TaC (P63mc, #186), relaxed from P63mc polymorph 2
functional: PBEsol
calculated band gap Eg: 0.0 eV

LiZnBiS4 (I-4, #82), under 0.5 GPa pressure
functional: MACE-MPA-0+D3(BJ) (machine-learned potential)
remark: doubtful: it relaxed to a cell whose proportions differ from the given one's by over 8%
G_Hill: 14.26 GPa
Hill Young's modulus EH: 38.38 GPa
second-order elastic constant C11: 45.82 GPa
second-order elastic constant C12: 34.75 GPa
second-order elastic constant C13: 39.23 GPa
second-order elastic constant C33: 66.67 GPa

FeNi2Nb4As8 (P-4m2)
functional: PBE
magnetic moment: 0.1 Bohr magnetons per atom

CdHgPCl (Pmm2, #25), (010) in-plane biaxial strain of -1.2%
functional: PBE+D3(BJ)
me*: 0.17 m0